Calculated properties

DFT (r2SCAN) predicts that Ba₂PdTiO₆ [#225] has a heat of formation of -2.50 eV/atom. DFT-PBEsol predicts that ZrNbZn4 [F-43m] has a heat of formation of -0.24 eV/atom. DFT (r2SCAN) gives sodium orthoborate (Na₃BO₃) [#44] a heat of formation of -2.12 eV/atom. DFT (r2SCAN) predicts that Li₂MgF₄ [#55] has a heat of formation of -3.42 eV/atom.